Calculated properties

Zn5CdS4Te2 in Cm, #8 / r²SCAN / volume per atom: 23 Å³ per atom
ordered Sc0.75In0.25N in Pm-3m, #221, pressurized to 3 GPa / GW (G0W0 from HSE06) / calculated bandgap energy: 1.2 eV
FeMn3Hf2 in R-3m, #166 / OFR2 (remark: doubtful: it includes the strain energy of another functional's geometry) / formation energy per atom: -0.3 eV per atom
Ni2BaGe2O7 in I4/mmm, #139 / r2SCAN+rVV10 (remark: not the ground state) / formation energy per atom: -1.8 eV per atom
NiInSe2 in P-6m2, #187 / DFT-LDA / volume per atom: 20 Å³ per atom
BaPAs in P2_1/m, #11 / GGA-PBEsol / lowest zone-center optical phonon frequency (negative if imaginary): 62.19 cm^-1
Ga2CuLiO4 in P-6m2, #187 / GGA-PBEsol (remark: without LO-TO splitting) / highest-frequency Γ mode without LO–TO splitting: 884 cm^-1
InTl2ScCl6 in R3, #146 / PET-OMat-S (machine-learned potential) / volume per atom: 33 Å³ per atom
CaMg2Cd3 in P4/mmm / GGA-PBEsol / formation energy per atom: -0.2 eV per atom
V4Ta2C3N3 in P3m1, #156 / HSE / volume per atom: 9 Å³ per atom
Bi2Cs2O5 in P1, #1 / GGA-PBEsol / largest Cs–ligand distance in the first coordination shell: 3.569 angstrom
Zn2CaBaGe2 in P-3m1, #164, constrained to the BaCaZn2Sn2 lattice / r²SCAN (remark: without LO-TO splitting) / highest-frequency Γ mode without LO–TO splitting: 163 cm^-1